Simulation summary

Compound	Case	Method	Remark	IR intensity per cell with the field normal to the surface [km/mol]
otherwise H-covered Si(110)	band of the wag of NH2 bonded to Si (mixed with the motion of the slab's own bonds; one mode per cell) at the reacting site after the step NH3(g) → NH2* + H* (at two bonded surface atoms (bare Si and bare Si)), 1.3 nm² cell	rev-vdW-DF2	not checked against measurements; the product may have lower forms	69